Calculated properties

When Se substituting for Br in InSb2O4Br (P4/mmm) (1 in 4) is calculated with r2SCAN (remark: doubtful: the moment doesn't fit the electron count, so bands are partly filled on this k-mesh), the net spin magnetic moment per cell is 0.850 μB and the largest single-site spin moment (m_max) is 0.459 μB.

When the Zr2CrZn(110) surface (P4/mmm) (9.2-Å-thick slab) is calculated with r2SCAN+rVV10, the work function φ is 4.2 eV.

We ran B1WC on the point defect Sc_Ta in Ba2LaTaO6 (C2/m) (1 out of 4) and found that its theoretical maximum gap around the Fermi energy is 4.031 eV, its net spin magnetic moment per cell is 2 μB and its largest single-site spin moment (m_max) is 0.274 μB.

We ran N12 on the TaNb2W8(001) surface (C2/m) (6.9-Å-thick slab) and found that its work function φ is 3.5 eV.

We ran r2SCAN on the (010) surface of Ca2Pt2GaSn3 (Cm) (6.6 Å film) and found that its theoretical energy band gap is 0.0 eV.

We ran HSE06 on the point defect V_W⁰ (site 3 of 6) in ZrTaW14 (Cmmm) (32-atom simulation cell) and found that its D(E) averaged from about 0.4 eV below to about 0.4 eV above E_F is 0.398 states/eV per atom.

When Pd7Cu2 (C2/m) is calculated with r2SCAN+SOC, the D(E) averaged from about 0.4 eV below to about 0.4 eV above E_F is 1.210 states/eV per atom.

We ran HSE06 on the point defect Mo_Ti (6-fold site) in Ti3AlN2 MAX phase (1 out of 24) and found that its D(E) averaged from about 0.4 eV below to about 0.4 eV above E_F is 0.352 states/eV per atom.

When the point defect H_i⁰ in MgAg2Cu (I-4m2) (36-atom simulation cell) is calculated with OFR2, the D(E) averaged from about 0.4 eV below to about 0.4 eV above E_F is 0.281 states/eV per atom.

We ran MGGAC on the Ta2VO6(100) surface (P42/mnm) (7.1-Å-thick slab) (remark: not the ground state) and found that its net magnetization is 0.3 μB/atom.

We ran EAM (force field) on the Fe2Pd3Ni(100) surface (C2/m) (11.8-Å-thick slab) and found that its surface energy per unit area is 1.9 J m⁻².

When the point defect Sc_Mo (site 2 of 2) in WTiMo2S8 (Pmm2) (1 out of 4) is calculated with GFN1-xTB (tight binding) (remark: doubtful: it relaxed to a cell whose proportions differ from the given one's by over 8%), the D(E) averaged from about 0.4 eV below to about 0.4 eV above E_F is 0.463 states/eV per atom.

We ran WC on the point defect Te_Br (site 2 of 2) in K2SrSnBr6 (R3) (dopant: Te, 16.7%) (remark: doubtful) and found that its theoretical maximum gap around the Fermi energy is 0.424 eV.

We ran SevenNet-0 (machine-learned potential) on the point defect V_Sn⁰ (site 1 of 2) in La9Co2Sn3 (P-3m1) (28-atom supercell, referenced to the pure elements) and found that its formation energy is 2.2 eV.

We ran PBEsol on Co4Ni (I4/m) and found that its unit-cell parameter a is 5.460 Å, its cell parameter along the c axis is 3.475 Å, its D_calc is 9.438 g/cm3, its mean distance to the closest neighbouring atom is 2.437 Å and its minimum distance between any two atoms is 2.435 Å.

When ordered RhIn0.25Al0.75 (P4/mmm) is calculated with PBEsol, the theoretical energy band gap is 0.0 eV.

We ran LDA on CaMnRuGe2 (I-4m2) and found that its net magnetization is 0.5 μB/atom.

When MgCoGe (P4/nmm) is calculated with LAK, the D(E) averaged from about 0.4 eV below to about 0.4 eV above E_F is 0.450 states/eV per atom.

We ran PBEsol on the RhCoZnSn(110) surface (F-43m) (8.6-Å-thick slab) and found that its work function φ is 4.8 eV.

We ran r2SCAN on the point defect V_Zn⁰ (site 7 of 7) in ordered Cd0.125Zn0.875S0.75Se0.25 (P1) (32-atom supercell, referenced to the pure elements) and found that its formation energy is 4.4 eV.

When Cs4TlCl5 (I4) is calculated with N12 (remark: doubtful: it includes the strain energy of another functional's geometry), the ΔE_f is -1.7 eV/atom.

When the point defect V_S⁰ in Ca2S (R-3m) (24-atom simulation cell) is calculated with r2SCAN, the mean radial displacement of the defect's first coordination shell (positive outward) is -0.009 Å and the largest displacement of a host atom is 0.045 Å.

When the ZrNb3C3(11-20) surface (R3m) (4.7-Å-thick slab) is calculated with HISS, the D(E) averaged from about 0.2 eV below to about 0.2 eV above E_F is 0.521 states/eV per atom.

We ran optPBE-vdW on NbRh4Al5 (P4/mmm) and found that its D(E) averaged from about 0.4 eV below to about 0.4 eV above E_F is 0.359 states/eV per atom.

When the point defect Au_Zn in monoclinic ZnWO4 (1 out of 4) is calculated with HISS, the theoretical energy gap between occupied and unoccupied states is 2.176 eV, the net spin magnetic moment per cell is 1 μB and the largest single-site spin moment (m_max) is 0.617 μB.

We ran r2SCAN on BaCuSn (P4/nmm) and found that its unit-cell parameter a is 4.749 Å and its cell parameter along the c axis is 7.691 Å.

We ran HSE06 on the (110) surface of MgHgTe2 (I-42d) (11.4 Å film) and found that its ionisation energy is 5.8 eV.

When Ge substituting for In (site 1 of 3) in IrIn6 (P4/mmm) (1 in 24) is calculated with HSE06, the D(E) averaged from about 0.4 eV below to about 0.4 eV above E_F is 0.348 states/eV per atom.

When the Cu2SbTe3(010) surface (Cc) (14.7-Å-thick slab) is calculated with HSE06, the theoretical energy band gap is 0.0 eV.

When ScSnO2 (R-3m) is calculated with PBEsol, the D(E) averaged from about 0.4 eV below to about 0.4 eV above E_F is 0.123 states/eV per atom.

We ran r2SCAN+D4 on the CaAl4(100) surface (I4/mmm) (4.3-Å-thick slab) and found that its theoretical energy band gap is 0.0 eV.

We ran PBEsol on Sc8FeRu3Pd4 (I4/mmm) (remark: doubtful) and found that its D(E) averaged from about 0.4 eV below to about 0.4 eV above E_F is 0.369 states/eV per atom.